Calculated properties

MgBe$_{2}$Te$_{3}$ in Cc by r2SCANh -> theoretical band gap 2.93 eV
Sc3InS6 in C2, temperature: 300 by r2SCAN -> lattice thermal conductivity in its best direction at 300 K by the Boltzmann equation in r2SCAN 2.52 W/(m K), mean lattice thermal conductivity with one isotope of each element at 300 K by the Boltzmann equation in r2SCAN 2.05 W/(m K), share of the heat-carrying phonons' scattering that is by four-phonon collisions at 300 K by the Boltzmann equation in r2SCAN 5.9 %, free path beyond which half of the heat is carried at 300 K by the Boltzmann equation in r2SCAN 49.5 nm, lattice thermal conductivity along a at 300 K by the Boltzmann equation in r2SCAN 2.03 W/(m K), lattice thermal conductivity along b at 300 K by the Boltzmann equation in r2SCAN 1.60 W/(m K)
CaAl$_{2}$S$_{4}$ in R$\bar{3}$m by r2SCAN+rVV10 -> volume 22.2 Å³ per atom
KPb in I4$_{1}$/acd by r2SCAN -> shear modulus 8 GPa, Young's modulus 20 GPa
ZnBe$_{2}$Te$_{3}$ in Imm2 by r2SCAN -> energy of formation -0.49 eV per atom
Mn$_{6}$SbO$_{12}$ in R$\bar{3}$ by r2SCAN -> density 5.40 g/cm³, energy above competing phases 71 meV/atom, cohesive energy 4.86 eV/atom, states at Fermi level 0.19 per eV per atom
La$_{3}$InTe$_{6}$ in P2$_{1}$2$_{1}$2 by HSE06 -> theoretical least direct gap 0.79 eV, theoretical band gap with spin-orbit coupling 0.52 eV
Ba2BiIrO6 in R-3 by r2SCAN -> density 8.39 g/cm³, energy above competing phases 20 meV/atom, cohesive energy 4.96 eV/atom
AgZn$_{2}$InPo$_{4}$ in I$\bar{4}$2m, (102) slab by r2SCAN -> surface energy 0.24 J/m²
Ge$_{3}$AsP$_{2}$ in C2/m by HSE06 -> theoretical band gap 1.09 eV
Fe$_{3}$Pb in Pmmn by r2SCAN -> largest atomic moment 2.93 μB, magnetisation 1.58 T, size of the spin polarisation at Fermi level 44 %
Ca(BrO$_{3}$)$_{2}$·H$_{2}$O in P2$_{1}$/c by r2SCAN0 -> theoretical least direct gap 7.36 eV, density 3.41 g/cm³, energy above competing phases 145 meV/atom [measured: Ca(BrO3)2(H2O) (phase not stated): density 3.33 g/cm³]
La4Sb2Te in I-42d by r2SCAN+rVV10 -> width of the hyperbolic range of photon energy 0.00 eV, chroma C* 10, lightness L* 57, redness a* 0.00, yellowness b* -10, least plasma energy over polarisations 1.82 eV
Pb$_{4}$ZrTi$_{3}$O$_{12}$ in I4mm by r2SCANh, of the electrons alone, at long wavelengths -> birefringence 0.051, refractive index 2.362
ordered ZnTe$_{0.2}$Se$_{0.8}$ in I$\bar{4}$m2 by Boltzmann equation in r2SCAN -> share of the lattice thermal conductivity that is tunnelling between modes at 300 K by the Boltzmann equation in r2SCAN 1.48 %, ratio of the best direction's lattice thermal conductivity to the worst's at 300 K by the Boltzmann equation in r2SCAN 1.50, lattice thermal conductivity in r2SCAN at 300 K in the worst direction 8.60 W/(m K), mean width of the phonons, as a share of their frequency, at 300 K by the Boltzmann equation in r2SCAN 0.99 %, mean lattice thermal conductivity at 300 K by the Boltzmann equation in r2SCAN 11.47 W/(m K)
Sr$_{2}$Ta$_{5}$O$_{9}$ in P4/mmm by r2SCAN -> bulk modulus 213 GPa
CaTaN$_{2}$ in R$\bar{3}$m by the RPA on the rivals' mixture (on r2SCAN's orbitals) -> energy above the rivals' mixture by the RPA 21 meV per atom
ordered Hf$_{0.5}$Zr$_{0.5}$O$_{2}$ in P2$_{1}$, (10$\bar{2}$) slab by r2SCAN -> surface energy 1.50 J/m²
La$_{2}$Ti$_{2}$O$_{7}$ in Cmc2$_{1}$ by r2SCAN -> energy of formation -3.63 eV per atom
LiLa2Ni4Ge3 in P-4m2 by r2SCAN -> net moment 0.00 μB per atom
Cd$_{2}$Sn$_{2}$AsP$_{3}$ in C2 by Boltzmann equation in r2SCAN -> share of the lattice thermal conductivity that is tunnelling between modes at 300 K by the Boltzmann equation in r2SCAN 0.40 %, ratio of the best direction's lattice thermal conductivity to the worst's at 300 K by the Boltzmann equation in r2SCAN 1.16, lattice thermal conductivity in its worst direction at 300 K by the Boltzmann equation in r2SCAN 11.93 W/(m K), mean width of the phonons, as a share of their frequency, at 300 K by the Boltzmann equation in r2SCAN 0.88 %, mean lattice thermal conductivity at 300 K by the Boltzmann equation in r2SCAN 12.84 W/(m K)
Pr$_{2}$Ga in Pnma by rev-vdW-DF2 -> density 6.89 g/cm³, energy above competing phases 10 meV/atom, states at Fermi level 0.98 per eV per atom
Pr$_{5}$Os$_{2}$Ag in I4/mcm by r2SCAN, with independent particles -> film's extinction coefficient k at 193 nm 2.01, film's refractive index n at 193 nm 1.11, thickness for an optical density of 3 at 193 nm 56 nm
SrCaLaBiO$_{6}$ in Pc by an optimally tuned hybrid (PBE-based) -> tuned share of exact exchange at short range 22.0 %, spread of the Wannier function that it's tuned on 1.70 Å²
RbNaO in P4/nmm by rev-vdW-DF2 -> net moment 0.00 μB per atom
Sr$_{2}$MnMoO$_{6}$ in P2$_{1}$/c by r2SCAN+U -> energy of formation -2.65 eV per atom
BaZn$_{2}$O$_{3}$ in Cmc2$_{1}$ by HSE06, on the structure from r2SCAN, of the electrons alone, at long wavelengths -> birefringence in HSE06 0.026, refractive index in HSE06 1.915
AgMgInSe$_{3}$ in Cm, temperature: 300 by Boltzmann equation in PET-MAD, on a structure that the potential relaxed and DFT didn't -> mean lattice thermal conductivity at 300 K by the Boltzmann equation in a learned potential 1.40 W/(m K), mean lattice thermal conductivity with one isotope of each element at 300 K by the Boltzmann equation in a learned potential 1.42 W/(m K), mean width of the phonons, as a share of their frequency, at 300 K by the Boltzmann equation in a learned potential 4.30 %, share of the lattice thermal conductivity that is tunnelling between modes at 300 K by the Boltzmann equation in a learned potential 6.00 %, share of the heat-carrying phonons' scattering that is by four-phonon collisions at 300 K by the Boltzmann equation in a learned potential 27.0 %, free path beyond which half of the heat is carried at 300 K by the Boltzmann equation in a learned potential 29.8 nm
LaTa$_{2}$O$_{6}$ in C2/m by r2SCAN, from the optical spectrum -> plasma energy of the free electrons 2.38 eV
ordered GaAs$_{0.25}$P$_{0.75}$ in Amm2 by r2SCAN+rVV10 -> lattice thermal conductivity in its best direction at 300 K by the Boltzmann equation in r2SCAN 52.11 W/(m K)
Ca$_{3}$Pt$_{2}$Bi$_{3}$ in Cmcm by r2SCAN+rVV10 -> bulk modulus 65 GPa
AgCrO$_{4}$ in P$\bar{1}$ by Boltzmann equation in r2SCAN+U -> share of the lattice thermal conductivity that is tunnelling between modes at 300 K by the Boltzmann equation in r2SCAN+U 11.13 %, mean width of the phonons, as a share of their frequency, at 300 K by the Boltzmann equation in r2SCAN+U 3.36 %